Task: estimate the optB88-vdW result for SrIn2Se4 in I422.
Answer: lowest zone-centre optic mode frequency (negative when imaginary) 41.86 cm⁻¹

Q: What does GGA-PBEsol give for the Ca-La-Cd compound CaLa2Cd3 in P4/mmm (lattice fixed to that of CaLa2Zn3)?
A: The lowest zone-centre optic mode frequency (negative when imaginary) is 71.07 cm⁻¹.

Task: estimate the GGA-PBEsol result for the W-Nb-Ir compound W2NbIr in Ama2.
Answer: lowest zone-centre optic mode frequency (negative when imaginary) 62.04 cm⁻¹

Q: What does r²SCAN give for AlBiO3 in C2/m (+2% biaxial strain in the (001) plane, other dimensions held)?
A: The lowest zone-centre optic mode frequency (negative when imaginary) is 70.18 cm⁻¹.

Task: estimate the EAM (force field) result for the Co-Ag-Al compound Co2AgAl in P3m1 (-1% axial strain in the [1-100] direction).
Answer: lowest zone-centre optic mode frequency (negative when imaginary) 70.05 cm⁻¹

Task: estimate the GGA-PBEsol result for Cr2InB (chromium indium boride) in P63/mmc.
Answer: lowest zone-centre optic mode frequency (negative when imaginary) 71.41 cm⁻¹

Q: What does SevenNet-0 (machine-learned potential) give for TaW2MoP4 (tantalum tungsten molybdenum phosphide) in C2?
A: The lowest zone-centre optic mode frequency (negative when imaginary) is 50.78 cm⁻¹.

Q: What does r²SCAN give for ZrNb2Si2C5 in R3m?
A: The lowest zone-centre optic mode frequency (negative when imaginary) is 44.18 cm⁻¹.

Task: estimate the GGA-PBEsol result for ordered Sc0.5Ga0.5N in P3m1.
Answer: lowest zone-centre optic mode frequency (negative when imaginary) 145.8 cm⁻¹

Q: What does r2SCAN+rVV10 give for CoC2N2S2 in C2/m (at 2 GPa)?
A: The lowest zone-centre optic mode frequency (negative when imaginary) is 153.7 cm⁻¹.

Q: What does r²SCAN give for Cu2YGaS4 (copper yttrium gallium sulfide) in I-4 (lattice fixed to that of Cu2InGaS4)?
A: The lowest zone-centre optic mode frequency (negative when imaginary) is 54.89 cm⁻¹.

Task: estimate the r²SCAN result for Sr2CdO3 (strontium cadmium oxide) in I4/mmm (at 4 GPa).
Answer: lowest zone-centre optic mode frequency (negative when imaginary) 78.47 cm⁻¹, orientationally averaged electronic relative permittivity εr,∞ 4.225 and n_avg (long-wavelength limit, mean over directions) 2.055